| Formula | Space group | Method | Remark | Formation energy [eV per atom] |
|---|---|---|---|---|
| IrPtCu2 | P4mm, tetragonal | DFT-PBEsol | - | 0.06 |
| Cd3S2Te | P6_3mc, hexagonal | DFT-r2SCAN | - | -0.69 |
| KSrHf2O6 | P4/mmm, tetragonal | SevenNet-0 (machine-learned potential) | - | -2.98 |
| LaAgSb | P6_3/mmc, hexagonal | N12 | - | -0.77 |
| CsCaSb | P4/nmm, tetragonal | optB88-vdW | - | -1.03 |
| BaCaAg2As2 | P-3m1, trigonal | LDA+SOC | - | -0.82 |
| Cd5Se4Te | R3m, rhombohedral | r2SCAN-L | - | -0.67 |
| Ga2Al3P3Sb2 | R3m, rhombohedral | r2SCAN+rVV10+SOC | doubtful: it includes the strain energy of another functional's geometry | -0.40 |
| SnHf2S2Se4 | C2, monoclinic | DFT-HSE06 | doubtful: it includes the strain energy of another functional's geometry | -1.15 |
| LaAu2Zn3 | P6/mmm, hexagonal | SOGGA | - | -0.50 |
| SrGe2Se3 | P-3m1, trigonal | DFT (LDA) | - | -0.80 |
| BaZnCd | C2/m, monoclinic | PET-OMat-S (machine-learned potential) | - | -0.26 |
| YTiN | P4/nmm, tetragonal | DFT (LDA) | doubtful: it includes the strain energy of another functional's geometry | -1.34 |
| MgScCo4 | F-43m, cubic | vdW-DF2 | doubtful: it includes the strain energy of another functional's geometry | -0.24 |
| LaInSe2 | Amm2 | DFT-PBEsol | - | -1.39 |
| NaH2I | Pmmn | r2SCAN+D3(BJ) | - | -0.80 |
| FeAsTe | P21/c | LAK | - | 0.14 |
| La2Au4Zn2GaSn | C222, orthorhombic | MS1 | - | -0.73 |
| LaYSc2Au4Ga4 | C2/m, monoclinic | DFT-HSE06 | - | -0.86 |
| Hf2GaC | R-3m, rhombohedral | DFT (LDA) | doubtful: it includes the strain energy of another functional's geometry | -0.80 |
| W2OF8 | C2/m, monoclinic | DFT (LDA) | doubtful: it includes the strain energy of another functional's geometry | -2.69 |
| Ba4SiP | P4/mmm | DFT-PBEsol | - | -0.60 |
| MoNi3 | P6_3/mmc, hexagonal | r2SCAN+rVV10 | - | 0.01 |
| Sr2Ca2Mg2AsP3 | Cm, monoclinic | DFT-r2SCAN | - | -1.28 |
| Cs2CdZnP2 | P-6m2, hexagonal | DFT-HSE06 | - | -0.38 |
| Zr4CdGa | I422, tetragonal | r2SCAN+SOC | - | -0.23 |
| Nb2Al | P6_3/mmc, hexagonal | SevenNet-l3i5 (machine-learned potential) | - | -0.20 |
| Y3CuNi2 | P4/mmm | DFT-PBEsol | - | -0.31 |
| SrCu2 | P6/mmm | DFT-r2SCAN | - | -0.03 |
| HfZrLi2 | P4mm, tetragonal | rev-vdW-DF2 | - | 0.12 |
| La2Ru2GeSi | P4mm, tetragonal | DFT (LDA) | doubtful: it includes the strain energy of another functional's geometry | -0.71 |
| Ir2AuZn3 | P4/mmm | rSCAN | - | -0.23 |